crystal  case  method  remark  reaction energy per molecule (from the uncoated surface and the gas, negative if favourable) [eV]
pristine GaN(10$\bar{1}$0)  ordered monolayer of the amine C12H27N (R-NH2 → RNH2*, R = dodecyl), surface density 3.04 molecules per nm², 1 in each cell  r2SCAN+rVV10 on rev-vdW-DF2 geometries  not checked against measurements; protons moved, so the layer isn't quite the equation's product  -3.21